Ca<sub>2</sub>RuO<sub>5</sub> in P2<sub>1</sub>2<sub>1</sub>2<sub>1</sub>
functional: PET-OMat, harmonic, on a structure that the potential relaxed and DFT didn't
lowest zone-center optical phonon frequency (MLIP, imaginary shown as negative): 65 cm-1
ML-potential frequency of the top Gamma-point phonon excluding the LO shift: 705 cm-1
minimum phonon frequency over cell-doubling q-points with a machine-learned interatomic potential (negative values denote imaginary frequencies): -18 cm-1
largest imaginary phonon frequency from a machine-learning potential (given as negative, 0 if none): -18 cm-1
upper limit of the phonon spectrum predicted by an ML potential: 707 cm-1

InAlSnO4 in C2/m
functional: PET-MAD, harmonic, on a structure that the potential relaxed and DFT didn't
lowest zone-center optical phonon frequency (MLIP, imaginary shown as negative): 68 cm-1
ML-potential frequency of the top Gamma-point phonon excluding the LO shift: 789 cm-1
minimum phonon frequency over cell-doubling q-points with a machine-learned interatomic potential (negative values denote imaginary frequencies): 39 cm-1
largest imaginary phonon frequency from a machine-learning potential (given as negative, 0 if none): 0 cm-1
upper limit of the phonon spectrum predicted by an ML potential: 854 cm-1
average phonon frequency from a machine-learning interatomic potential: 362 cm-1

PtAu<sub>2</sub>MoO<sub>6</sub> in P2/c
functional: PET-MAD, harmonic, on a structure that the potential relaxed and DFT didn't
lowest zone-center optical phonon frequency (MLIP, imaginary shown as negative): 31 cm-1
ML-potential frequency of the top Gamma-point phonon excluding the LO shift: 898 cm-1
minimum phonon frequency over cell-doubling q-points with a machine-learned interatomic potential (negative values denote imaginary frequencies): 16 cm-1
largest imaginary phonon frequency from a machine-learning potential (given as negative, 0 if none): 0 cm-1
upper limit of the phonon spectrum predicted by an ML potential: 909 cm-1
average phonon frequency from a machine-learning interatomic potential: 346 cm-1

Gd<sub>2</sub>RuO<sub>5</sub> in Pnma
functional: PET-OMat, harmonic, on a structure that the potential relaxed and DFT didn't
lowest zone-center optical phonon frequency (MLIP, imaginary shown as negative): 41 cm-1
ML-potential frequency of the top Gamma-point phonon excluding the LO shift: 692 cm-1
minimum phonon frequency over cell-doubling q-points with a machine-learned interatomic potential (negative values denote imaginary frequencies): 35 cm-1
largest imaginary phonon frequency from a machine-learning potential (given as negative, 0 if none): 0 cm-1
upper limit of the phonon spectrum predicted by an ML potential: 692 cm-1
average phonon frequency from a machine-learning interatomic potential: 290 cm-1

AlB8 in P-1
functional: PET-MAD, harmonic, on a structure that the potential relaxed and DFT didn't
lowest zone-center optical phonon frequency (MLIP, imaginary shown as negative): 66 cm-1
ML-potential frequency of the top Gamma-point phonon excluding the LO shift: 951 cm-1
minimum phonon frequency over cell-doubling q-points with a machine-learned interatomic potential (negative values denote imaginary frequencies): 59 cm-1
largest imaginary phonon frequency from a machine-learning potential (given as negative, 0 if none): 0 cm-1
upper limit of the phonon spectrum predicted by an ML potential: 954 cm-1
average phonon frequency from a machine-learning interatomic potential: 581 cm-1

BeSnBi<sub>2</sub> in P3m1
functional: PET-MAD, harmonic, on a structure that the potential relaxed and DFT didn't
lowest zone-center optical phonon frequency (MLIP, imaginary shown as negative): -15 cm-1
ML-potential frequency of the top Gamma-point phonon excluding the LO shift: 651 cm-1
minimum phonon frequency over cell-doubling q-points with a machine-learned interatomic potential (negative values denote imaginary frequencies): -15 cm-1
upper limit of the phonon spectrum predicted by an ML potential: 651 cm-1

LaHf<sub>4</sub>Mo<sub>2</sub> in P3
functional: PET-MAD, harmonic, on a structure that the potential relaxed and DFT didn't
lowest zone-center optical phonon frequency (MLIP, imaginary shown as negative): -34 cm-1
ML-potential frequency of the top Gamma-point phonon excluding the LO shift: 302 cm-1
minimum phonon frequency over cell-doubling q-points with a machine-learned interatomic potential (negative values denote imaginary frequencies): -34 cm-1
largest imaginary phonon frequency from a machine-learning potential (given as negative, 0 if none): -34 cm-1
upper limit of the phonon spectrum predicted by an ML potential: 302 cm-1

GeTa<sub>2</sub>O<sub>7</sub> in Pnma
functional: PET-MAD, harmonic, on a structure that the potential relaxed and DFT didn't
lowest zone-center optical phonon frequency (MLIP, imaginary shown as negative): 29 cm-1
ML-potential frequency of the top Gamma-point phonon excluding the LO shift: 939 cm-1
minimum phonon frequency over cell-doubling q-points with a machine-learned interatomic potential (negative values denote imaginary frequencies): 19 cm-1
largest imaginary phonon frequency from a machine-learning potential (given as negative, 0 if none): 0 cm-1
upper limit of the phonon spectrum predicted by an ML potential: 960 cm-1
average phonon frequency from a machine-learning interatomic potential: 388 cm-1

RhOSe in Iba2
functional: PET-OMat, harmonic, on a structure that the potential relaxed and DFT didn't
lowest zone-center optical phonon frequency (MLIP, imaginary shown as negative): -10 cm-1
ML-potential frequency of the top Gamma-point phonon excluding the LO shift: 761 cm-1
minimum phonon frequency over cell-doubling q-points with a machine-learned interatomic potential (negative values denote imaginary frequencies): -10 cm-1
largest imaginary phonon frequency from a machine-learning potential (given as negative, 0 if none): -10 cm-1
upper limit of the phonon spectrum predicted by an ML potential: 761 cm-1

Ta<sub>2</sub>ON<sub>2</sub> in Pmn2<sub>1</sub>
functional: PET-MAD, harmonic, on a structure that the potential relaxed and DFT didn't
lowest zone-center optical phonon frequency (MLIP, imaginary shown as negative): 92 cm-1
ML-potential frequency of the top Gamma-point phonon excluding the LO shift: 796 cm-1
minimum phonon frequency over cell-doubling q-points with a machine-learned interatomic potential (negative values denote imaginary frequencies): 55 cm-1
largest imaginary phonon frequency from a machine-learning potential (given as negative, 0 if none): 0 cm-1
upper limit of the phonon spectrum predicted by an ML potential: 797 cm-1
average phonon frequency from a machine-learning interatomic potential: 368 cm-1

Ru2WO7 in P21
functional: PET-OMat, harmonic, on a structure that the potential relaxed and DFT didn't
lowest zone-center optical phonon frequency (MLIP, imaginary shown as negative): 27 cm-1
ML-potential frequency of the top Gamma-point phonon excluding the LO shift: 989 cm-1
minimum phonon frequency over cell-doubling q-points with a machine-learned interatomic potential (negative values denote imaginary frequencies): 14 cm-1
largest imaginary phonon frequency from a machine-learning potential (given as negative, 0 if none): 0 cm-1
upper limit of the phonon spectrum predicted by an ML potential: 1018 cm-1
average phonon frequency from a machine-learning interatomic potential: 390 cm-1

Ta<sub>4</sub>Si in P2/c
functional: PET-MAD, harmonic, on a structure that the potential relaxed and DFT didn't
lowest zone-center optical phonon frequency (MLIP, imaginary shown as negative): 35 cm-1
ML-potential frequency of the top Gamma-point phonon excluding the LO shift: 418 cm-1
minimum phonon frequency over cell-doubling q-points with a machine-learned interatomic potential (negative values denote imaginary frequencies): 18 cm-1
largest imaginary phonon frequency from a machine-learning potential (given as negative, 0 if none): 0 cm-1
upper limit of the phonon spectrum predicted by an ML potential: 418 cm-1
average phonon frequency from a machine-learning interatomic potential: 170 cm-1